At the PBEsol level, Rb2SrSn2Se4 (space group C2/m) shows a volume of 32.2 Å³/atom.